First-principles data

The neutral Bi self-interstitial in Sc₆BiO₁₂ (R-3) (38-atom cell, from the pure elements) was studied in rMS-RPBEl (remark: doubtful: it includes the strain energy of another functional's geometry), where its formation energy equals 1.62 eV.
Within DFT-r2SCAN, a neutral Sn monovacancy in Si₄C₃Sn (R3m) (32-atom cell, from the pure elements) is found to have a formation energy of 3.50 eV.
The neutral Ba self-interstitial in BaMgAgGa (R3m) (32-atom cell, from the pure elements) was studied in DFT-HSE06 (remark: doubtful: it includes the strain energy of another functional's geometry), where its formation energy equals 1.96 eV.
A neutral O monovacancy (next to 1 O) in Ag₆TeO₈ (R-3) (30-atom cell, from the pure elements) was studied in MACE-MPA-0 (machine-learned potential), where its formation energy equals 0.61 eV.
Within DFT-r2SCAN, a neutral As monovacancy (next to 3 Al and 1 In) in InAlAsSb (R3m) (32-atom cell, from the pure elements) is found to have a formation energy of 3.53 eV.
Within r²SCAN+rVV10, neutral interstitial N in YNi₄Zn₈ (C2/m) (26-atom cell, from the pure elements) (remark: doubtful: it includes the strain energy of another functional's geometry) is found to have a formation energy of 0.01 eV.
Neutral antisite La on the Zn sublattice (site 3 of 3) in La₂CuZn₄Al₃ (P-4m2) (30-atom cell, from the pure elements) was studied in DFT-PBEsol, where its formation energy equals 1.43 eV.
Within DFT-HSE06, a neutral W monovacancy in WRh₆Sn (P4/mmm) (32-atom cell, from the pure elements) (remark: doubtful: it includes the strain energy of another functional's geometry) is found to have a formation energy of 4.39 eV.
Within DFT-PBEsol, a neutral Co monovacancy in CoAl₃ (Cmcm) (24-atom cell, Al-rich) is found to have a formation energy of 0.41 eV.
A neutral In monovacancy (site 2 of 4) in In₅Al₃N₈ (Pm) (32-atom cell, from the pure elements) was studied in DFT-HSE06, where its formation energy equals 6.34 eV.
Within r²SCAN+rVV10, neutral antisite Pb on the Ba sublattice in Ba₂PbRuO₆ (I4/m) (30-atom cell, from the pure elements) (remark: doubtful: it includes the strain energy of another functional's geometry) is found to have a formation energy of 4.50 eV.
Within PET-MAD-S 1.6 (machine-learned potential), a neutral Zr monovacancy in Zr₂RuGa₃ (P6₃/mmc) (36-atom cell, from the pure elements) is found to have a formation energy of 2.51 eV.
A neutral Al vacancy (site 1 of 2) in AlH3 (Cmcm) (72-atom cell, Al-rich) was studied in vdW-DF (remark: doubtful: it includes the strain energy of another functional's geometry), where its formation energy equals 3.97 eV.
Within r²SCAN+SOC, neutral antisite Pt on the Cu sublattice in Ba₃Pt₇Cu₂ (R-3m) (36-atom cell, from the pure elements) (remark: doubtful: it includes the strain energy of another functional's geometry) is found to have a formation energy of 0.04 eV.
Within vdW-DF, a neutral Al interstitial in BaAgAlH6 (F-43m) (36-atom cell, from the pure elements) (remark: doubtful: it includes the strain energy of another functional's geometry) is found to have a formation energy of 1.53 eV.
The neutral Ge self-interstitial in Ge₃Si₂ (I4₁/amd) (30-atom cell, Ge-rich) was studied in rMS-RPBEl (remark: doubtful: it includes the strain energy of another functional's geometry), where its formation energy equals 3.62 eV.
Within SOGGA, a neutral Cu monovacancy (next to 10 Cu and 2 Rh) in RhCu₇ (Fm-3m) (32-atom cell, Rh-rich) is found to have a formation energy of 1.66 eV.
Within DFT-HSE06, a neutral Zr monovacancy in Cs₂ZrSe₃ (Cmcm) (24-atom cell, from the pure elements) is found to have a formation energy of 7.41 eV.
A neutral Si monovacancy (site 3 of 5) in W₄MoGe₅Si₅ (Cm) (30-atom cell, from the pure elements) was studied in DFT-r2SCAN, where its formation energy equals 2.15 eV.
A neutral Co-on-Sc antisite in ScCo4Zn (F-43m) (24-atom cell, from the pure elements) was studied in PET-OMat-S (machine-learned potential), where its formation energy equals 2.27 eV.
Within DFT-r2SCAN, a neutral W vacancy in WPt6In (P4/mmm) (32-atom cell, from the pure elements) is found to have a formation energy of -0.09 eV.
Within MACE-MPA-0 (machine-learned potential), a neutral Ba interstitial in Ba5Ag3 (Fmmm) (32-atom cell, Ba-rich) is found to have a formation energy of 1.75 eV.
Within SCAN+rVV10, a neutral B-on-Ga antisite in GaB2NAs2 (P3m1) (54-atom cell, from the pure elements) (remark: doubtful: it includes the strain energy of another functional's geometry) is found to have a formation energy of 1.84 eV.
Within DFT (LDA), a neutral Ca monovacancy (3-fold site) in Ca₅Bi₃ (P6₃/mcm) (32-atom cell, Ca-rich) (remark: doubtful: it includes the strain energy of another functional's geometry) is found to have a formation energy of 1.65 eV.
Neutral antisite S on the Mo sublattice (next to 5 S and 1 Se) in TiMo₃S₇Se (Pm) (24-atom cell, from the pure elements) was studied in mBEEF (remark: doubtful: it includes the strain energy of another functional's geometry), where its formation energy equals 6.12 eV.
Neutral interstitial N in Mg₈In (I4/mmm) (27-atom cell, Mg-rich) was studied in DFT-PBEsol, where its formation energy equals -1.29 eV.
A neutral Se-on-Pt antisite (site 2 of 3) in VPt3Se8 (P2/m) (24-atom cell, from the pure elements) was studied in PET-OMat-S (machine-learned potential) (remark: doubtful: it includes the strain energy of another functional's geometry), where its formation energy equals 1.85 eV.
Within DFT-HSE06, a neutral P interstitial in In2GaP3 (Pmn21) (24-atom cell, from the pure elements) (remark: doubtful: it includes the strain energy of another functional's geometry) is found to have a formation energy of 3.45 eV.
A neutral Sb monovacancy in a sheet of MnSbTe (36-atom cell, from the pure elements) was studied in DFT-PBEsol, where its formation energy equals 1.44 eV.
Within PET-MAD-S 1.6 (machine-learned potential), a neutral Te monovacancy (site 2 of 2) in La₆Bi₂AsTe₃ (P-1) (36-atom cell, from the pure elements) is found to have a formation energy of 4.72 eV.
Within DFT (LDA), neutral antisite Al on the Sb sublattice in Y₆AlSb₂ (P-62m) (27-atom cell, from the pure elements) (remark: doubtful: it includes the strain energy of another functional's geometry) is found to have a formation energy of 1.97 eV.
Within PET-OMat-S (machine-learned potential), a neutral Ga-on-Al antisite (site 2 of 2) in Ir5GaAl4 (P4/mmm) (40-atom cell, from the pure elements) is found to have a formation energy of 1.20 eV.